Simulation summary

Compound	System	Method	Remark	⁶⁷Zn NQCC (C_Q) [MHz]
low-density amorphous InGaZnO$_4$ (5.24 g/cm³)	Zn atom (bonded to 5 O; 3.36 Å from the defect) at interstitial H (charge -1; as a hydroxyl; nearest metals Zn at 2.5 Å, In at 2.7 Å, In at 2.7 Å, Zn at 3.1 Å and In at 3.3 Å)	HSE06 on r2SCAN geometries	such values missed their lab check; a learned potential made the glass; it may ionize in a larger cell; metals trap two of the electrons, and in HSE06 such forms are almost never as stable as charge +1; includes a lasting rearrangement of the glass	-15.8